Compound & Space group & System & Method & Remark & Result \\
\hline
O6 Pb2 Sn1 Zr1 & P4/mmm & - & r²SCAN+rVV10 & doubtful & harmonic mean of the directional hole effective masses 1.629 m0 \\
C5 Ge1 Sn6 & Pmm2 & - & PET-OMAD-S (machine-learned potential) & - & compression modulus 108 GPa \\
As1 Bi1 I1 P1 & P3m1 & P = 0.5 GPa & PBE+D3 & - & volume per atom 27.3 Å³/atom \\
Al1 C1 Ta1 Ti1 & P6_3mc & - & MACE-MPA-0 (machine-learned potential) & - & volume per atom 14.1 Å³/atom \\